formula, symmetry, method, result
Pb6In10S21, C2/m, r2SCAN, mean Bader atomic volume of lead 23.7 Å³; mean Bader atomic volume of indium 15.4 Å³; mean Bader atomic volume of sulfur 26.3 Å³
barium platinum arsenide (Ba12Pt5As), "C2/m, #12", r2SCAN+rVV10, mean Bader atomic volume of barium 46.5 Å³; mean Bader atomic volume of platinum 44.1 Å³; mean Bader atomic volume of arsenic 45.5 Å³
Rh3IrAl4 intermetallic, "Pmmm, #47", r2SCAN, mean Bader atomic volume of rhodium 21.1 Å³; mean Bader atomic volume of iridium 23.9 Å³; mean Bader atomic volume of aluminum 4.7 Å³
Ba2Ir3O12Sb, "C2, #5", r2SCAN, mean Bader atomic volume of barium 27.6 Å³; mean Bader atomic volume of iridium 11.3 Å³; mean Bader atomic volume of antimony 9.2 Å³; mean Bader atomic volume of oxygen 13.1 Å³
Al2P2Se6, R3, r2SCAN+rVV10, mean Bader atomic volume of aluminum 5.7 Å³; mean Bader atomic volume of phosphorus 17.0 Å³; mean Bader atomic volume of selenium 30.4 Å³
Sr2Pt3Zn4Al intermetallic, "P-4m2, #115", r2SCAN, mean Bader atomic volume of strontium 17.9 Å³; mean Bader atomic volume of platinum 27.3 Å³; mean Bader atomic volume of zinc 16.0 Å³; mean Bader atomic volume of aluminum 13.8 Å³
AcHPdSb, "P3m1, #156", r2SCAN, mean Bader atomic volume of actinium 25.0 Å³; mean Bader atomic volume of palladium 21.6 Å³; mean Bader atomic volume of antimony 30.9 Å³; mean Bader atomic volume of hydrogen 6.8 Å³
MgIr2Cu, C2/m, r2SCAN, mean Bader atomic volume of magnesium 5.1 Å³; mean Bader atomic volume of iridium 19.3 Å³; mean Bader atomic volume of copper 12.5 Å³
ordered MgIn3.75Ga0.25, "P4/mmm, #123", r2SCAN, mean Bader atomic volume of magnesium 8.5 Å³; mean Bader atomic volume of indium 28.6 Å³; mean Bader atomic volume of gallium 22.3 Å³
lithium holmium tungsten oxide (LiHoW2O8), "P2/c, #13", r2SCAN, mean Bader atomic volume of lithium 3.4 Å³; mean Bader atomic volume of holmium 12.9 Å³; mean Bader atomic volume of tungsten 9.0 Å³; mean Bader atomic volume of oxygen 13.7 Å³
manganese platinum antimonide (Mn3Pt12Sb), "P4/mmm, #123", r2SCAN, mean Bader atomic volume of manganese 9.6 Å³; mean Bader atomic volume of platinum 16.9 Å³; mean Bader atomic volume of antimony 14.9 Å³
rubidium manganese chloride (Rb2MnCl6), "Fm-3m, #225", r2SCAN+U+rVV10, mean Bader atomic volume of rubidium 25.9 Å³; mean Bader atomic volume of manganese 8.3 Å³; mean Bader atomic volume of chlorine 28.7 Å³
FrAuO2, Cmcm, r2SCAN+rVV10, mean Bader atomic volume of francium 40.6 Å³; mean Bader atomic volume of gold 22.5 Å³; mean Bader atomic volume of oxygen 15.4 Å³
MnSeTe4Zn4, "I-4, #82", r2SCAN+rVV10, mean Bader atomic volume of zinc 16.3 Å³; mean Bader atomic volume of manganese 16.9 Å³; mean Bader atomic volume of tellurium 40.1 Å³; mean Bader atomic volume of selenium 31.8 Å³
Sr6PdPt, Amm2, r2SCAN+rVV10, mean Bader atomic volume of strontium 33.5 Å³; mean Bader atomic volume of palladium 51.5 Å³; mean Bader atomic volume of platinum 51.7 Å³
titanium molybdenum telluride (Ti4MoTe4), "I4/m, #87", r2SCAN, mean Bader atomic volume of titanium 12.0 Å³; mean Bader atomic volume of molybdenum 18.9 Å³; mean Bader atomic volume of tellurium 35.0 Å³
La3Ir2Zn3 intermetallic, "Cmcm, #63", r2SCAN, mean Bader atomic volume of lanthanum 23.3 Å³; mean Bader atomic volume of iridium 26.6 Å³; mean Bader atomic volume of zinc 19.5 Å³
Cs2GeCl4, I4/mmm, r2SCAN+rVV10, mean Bader atomic volume of cesium 38.4 Å³; mean Bader atomic volume of germanium 15.6 Å³; mean Bader atomic volume of chlorine 32.8 Å³
strontium zinc indium germanide (Sr2Zn4In3Ge), "P-4m2, #115", r2SCAN, mean Bader atomic volume of strontium 20.4 Å³; mean Bader atomic volume of zinc 20.5 Å³; mean Bader atomic volume of indium 27.5 Å³; mean Bader atomic volume of germanium 26.1 Å³
lanthanum rhodium copper silicide (La3Rh2Cu2Si4), "Immm, #71", r2SCAN, mean Bader atomic volume of lanthanum 21.1 Å³; mean Bader atomic volume of rhodium 23.6 Å³; mean Bader atomic volume of copper 14.8 Å³; mean Bader atomic volume of silicon 18.9 Å³
C-type CrP3O9, Cc, r2SCAN+U, mean Bader atomic volume of chromium 7.6 Å³; mean Bader atomic volume of phosphorus 2.8 Å³; mean Bader atomic volume of oxygen 15.4 Å³
Rh3PdPt12, P4/mmm, r2SCAN, mean Bader atomic volume of rhodium 13.4 Å³; mean Bader atomic volume of palladium 13.6 Å³; mean Bader atomic volume of platinum 15.6 Å³
palladium titanium sulfide (PdTi3S6), "P-31c, #163", r2SCAN, mean Bader atomic volume of palladium 15.7 Å³; mean Bader atomic volume of titanium 8.9 Å³; mean Bader atomic volume of sulfur 23.1 Å³
Cu3As, Pmmn, r2SCAN, mean Bader atomic volume of copper 11.4 Å³; mean Bader atomic volume of arsenic 17.1 Å³
YPt2ZnAl intermetallic, "I-4m2, #119", r2SCAN, mean Bader atomic volume of yttrium 15.0 Å³; mean Bader atomic volume of platinum 28.0 Å³; mean Bader atomic volume of zinc 13.3 Å³; mean Bader atomic volume of aluminum 6.8 Å³
GeSc2Te, "R3m, #160", r2SCAN, mean Bader atomic volume of scandium 12.2 Å³; mean Bader atomic volume of germanium 32.2 Å³; mean Bader atomic volume of tellurium 37.9 Å³
rubidium vanadium chloride (Rb3V2Cl9), "P63/mmc, #194", r2SCAN+U+rVV10, mean Bader atomic volume of rubidium 27.2 Å³; mean Bader atomic volume of vanadium 9.3 Å³; mean Bader atomic volume of chlorine 29.7 Å³
Br12Pu7Se, "R-3, #148", r2SCAN+U, mean Bader atomic volume of plutonium 24.4 Å³; mean Bader atomic volume of selenium 31.4 Å³; mean Bader atomic volume of bromine 40.5 Å³
potassium cerium neptunium sulfide (K3CeNp3S8), "R-3m, #166", r2SCAN+rVV10, mean Bader atomic volume of potassium 21.7 Å³; mean Bader atomic volume of cerium 19.4 Å³; mean Bader atomic volume of neptunium 20.8 Å³; mean Bader atomic volume of sulfur 34.0 Å³
lithium actinium vanadium oxide (LiAc3V2O9), "C2, #5", r2SCAN+U, mean Bader atomic volume of lithium 2.7 Å³; mean Bader atomic volume of actinium 19.8 Å³; mean Bader atomic volume of vanadium 6.6 Å³; mean Bader atomic volume of oxygen 12.0 Å³
AlPS2Se2, "P1, #1", r2SCAN+rVV10, mean Bader atomic volume of aluminum 5.9 Å³; mean Bader atomic volume of phosphorus 12.6 Å³; mean Bader atomic volume of selenium 32.7 Å³; mean Bader atomic volume of sulfur 30.1 Å³
EuCu2 intermetallic, "Imma, #74", r2SCAN, mean Bader atomic volume of europium 19.8 Å³; mean Bader atomic volume of copper 18.7 Å³